compound  symmetry  case  theory  remark  result
Ta1 Ti3 W4(010) surface  Cmm2, No. 35  9.0 Å thick layer  DFT-PBEsol  -  electronic density of states near the Fermi level (within about 0.2 eV) 1.313 states/eV per atom
Cr1 Nb1 Te5(010) surface  P2₁/m, No. 11  5.7 Å thick layer  DFT-HSE06  -  CBM depth below vacuum 4.3 eV
RhPt3  I4/mmm  (100) surface, 7.8 Å film  WC  -  vacuum work function 5.5 eV
tetragonal PdO  -  N on the O site (N_O), 1 of 16 replaced  DFT-HSE06  -  energy of substitution 2.7 eV
In1 Ni6 V1  P4/mmm, No. 123  neutral In-on-Ni antisite defect (In_Ni) (next to 8 Ni and 4 V), 32-atom supercell, referenced to the pure elements  r²SCAN-L  doubtful: it includes the strain energy of another functional's geometry  formation energy E_f 1.9 eV
V2Pd9Al  P4/mmm  -  DFT-r2SCAN  -  a-axis length 3.856 Å; unit cell dimension c 11.70 Å
molybdenite (MoS₂)  P6₃/mmc, No. 194  Gd on the Mo site (Gd_Mo), 1 of 8 replaced  rVV10  -  a-axis length 3.303 Å; unit cell dimension c 12.29 Å; average nearest-neighbor distance at the 6-coordinate dopant site 2.630 Å; change in average atomic volume 4.438 %
Au2 Mo1 Pd2(101̄0) surface  P3̄m1, No. 164  7.2 Å thick layer  DFT-HSE06  -  calculated band-gap energy 0.0 eV
LiInSi2O6  C2/c  (001) surface, 7.6 Å film  DFT-PBEsol  -  ionization energy 6.1 eV
As2 Ga3 P1  -  (010) thin film, ~10 Å thick ({10-10} of the parent hexagonal lattice)  DFT-HSE06  -  ionization energy 5.3 eV
In2 Mg3 Ni2(101̄1) surface  R3̄m, No. 166  11.5 Å thick layer  DFT-HSE06  doubtful: the cells may differ in a second way, such as a distortion that only some of them made, so their differences needn't come from the stated change  vacuum work function 3.5 eV
Ge2 Sb4 Se1 Te7  Cm, No. 8  -  PBE0  -  calculated width of the largest electronic gap close to E_F 0.610 eV; calculated HOMO-LUMO energy gap ΔE_HL 0.610 eV
Cd2 Hg1 Mg1 Se4  I4̄2m, No. 121  -  DFT-PBEsol  -  volume per atom 28 Å^3/atom
Co1 Fe1 P2 Pd2  P4̄m2, No. 115  -  MACE-MPA-0 (machine-learned potential)  -  modulus of rigidity (Hill average) 66.18 GPa; isotropic Young's modulus in the Voigt–Reuss–Hill (VRH) scheme 175.8 GPa; elastic stiffness c11 255.3 GPa; elastic stiffness c12 135.6 GPa; elastic stiffness c13 113.5 GPa; elastic stiffness c33 297.4 GPa
Ba2 O5 Y2(010) surface  C2/m, No. 12  4.3 Å thick layer  DFT (LDA)  doubtful: it includes the strain energy of another functional's geometry  specific surface energy 0.8 J m-2
Rh4 Sc1 Sn7  Immm, No. 71  close dopant pair  optPBE-vdW  doubtful: it includes the strain energy of another functional's geometry  pair association energy (negative favors association) 0.107 eV
RuIr4Co3  P4/mmm  (110) surface, 9.3 Å film  DFT-PBEsol  doubtful  vacuum work function 5.3 eV
Ru2Si  Pnma  -  HSE12s  -  electronic density of states near the Fermi level (within about 0.4 eV) 0.506 states/eV per atom
Au1 In1 Pd1 Y1  F4̄3m, No. 216  -  vdW-DF3-opt2  -  electronic density of states near the Fermi level (within about 0.2 eV) 0.524 states/eV per atom; average electron speed at the Fermi level 6.838 10⁵ m/s
Sc6As2Te3Se  C2/m  neutral Sc vacancy (next to 2 As, 1 Se and 3 Te), 36-atom cell  DFT-PBEsol  -  electronic density of states near the Fermi level (within about 0.4 eV) 0.437 states/eV per atom
As6 Ca3 Hf2 Y1(010) surface  C2/m, No. 12  11.9 Å thick layer  r²SCAN+SOC  -  electronic density of states near the Fermi level (within about 0.2 eV) 0.351 states/eV per atom
Ge4 N8 Si1 Sn1  F4̄3m, No. 216  -  DFT-r2SCAN  -  a-axis length 8.296 Å
Ag1 K1 Se1(100) surface  P4/nmm, No. 129  8.9 Å thick layer  PBEsol+D3(BJ)  -  CBM depth below vacuum 2.6 eV
As6 Ge1 In5 Rb6  P1̄, No. 2  middle impurity pair  DFT-HSE06  doubtful: it includes the strain energy of another functional's geometry  pair association energy (negative favors association) -0.141 eV
As1 Te2 Tl1  R3m, No. 160  neutral As-on-Te antisite defect (As_Te) (site 1 of 2), 28-atom supercell, referenced to the pure elements  DFT-r2SCAN  -  formation energy E_f 0.8 eV
Sr2NiCuAs2  P-6m2  neutral Cu vacancy, 24-atom cell  DFT-r2SCAN  doubtful  electronic density of states near the Fermi level (within about 0.4 eV) 0.505 states/eV per atom
As8 Pd3 Rh1  R3̄, No. 148  -  SevenNet-0 (machine-learned potential)  -  modulus of rigidity (Hill average) 18.21 GPa; isotropic Young's modulus in the Voigt–Reuss–Hill (VRH) scheme 52.03 GPa; elastic stiffness c11 143.7 GPa; elastic stiffness c12 110.5 GPa; elastic stiffness c13 108.5 GPa; elastic stiffness c33 150.4 GPa
Ru3PtGeSi3  P4mm  (110) surface, 10.6 Å film  r²SCAN+SOC  -  vacuum work function 4.9 eV
C1 Ge2 Si9  Cm, No. 8  neutral Si-on-Ge antisite defect (Si_Ge) (site 1 of 2), 48-atom supercell, referenced to the pure elements  r²SCAN+rVV10  -  formation energy E_f -0.2 eV
Pt4 Si4 Zr3  C2/m, No. 12  Ga on the Si site (Ga_Si) (next to 6 Pt and 3 Zr), 1 of 12 replaced  DFT-r2SCAN  -  electronic density of states near the Fermi level (within about 0.4 eV) 0.320 states/eV per atom
Pd2AuAg2In2  C2/m  (100) surface, 9.1 Å film  HSE03  -  electronic density of states near the Fermi level (within about 0.2 eV) 0.352 states/eV per atom
La3Ni7Cu2  C2/m  -  SevenNet-0 (machine-learned potential)  -  volume per atom 16 Å^3/atom